Calculated properties

1. W5MoAl2 [P-4m2]: DFT-r2SCAN phonon-limited resistivity at 300 K 22.7 μΩ cm
2. Ag<sub>7</sub>Cu [Fm-3m, #225]: SG4 volume 16.1 Å³ per atom